DFT results

near-interfacial V_O in an amorphous Al2O3/SiO2 bilayer, both layers amorphous, 2.6 Å into the amorphous Al2O3 from interface 1 by DFT (r2SCAN) (remark: one site in one model; includes a wider rearrangement of the stack; a lower structure may be missing; the same calculation in HSE06 missed its lab check) => ε(+2/0) − E_VBM, a-Al2O3 3.22 eV
N on O's site near the interface of amorphous Al2O3 on amorphous InGaZn4O7, 6.4 Å into the amorphous InGaZn4O7 from interface 1, at a site bonded to 1 Ga + 1 In + 2 Zn by hybrid DFT (HSE06) (remark: one site in one model; a metastable level; includes a wider rearrangement of the stack; not converged with the cell's size; this method missed its lab check) => ε(+3/+2) − E_VBM, a-Al2O3 0.88 eV, separation between the amorphous Al2O3 conduction-band edge and the +3/+2 trap level, EC − Et 4.56 eV